First-principles data

Formula, System, Functional, Remark, "Hf 4f7/2 core-level binding energy (CLBE, from the surface's pre-adsorption vacuum level, aligned to one measured peak) [eV]"
"aminated m-HfO2(001) surface with bridging NH2 and bridging OH coverages of 3.8 and 3.8 nm⁻², respectively", "surface Hf atom (bonded to 5 O and N, and to F of the adsorbate; 1.1 Å below the adsorbate-free surface's top heavy atom; Hf-O 2.02 to 2.31 Å, Hf-N 2.23 Å, Hf-adsorbate F 2.01 Å) beside reacted ClF3 (split into ClF (with no bond to the surface) and 2 × F (on Hf)), at a coverage of 0.95/nm²", PBEsol ΔSCF on r2SCAN+rVV10 geometries, "its lab check passed, but had no case like this; the surface is metastable, as it has a lower form; its calibration, in a metal, may not carry over; other products may be lower; less sure for a transition metal in a compound", 20.30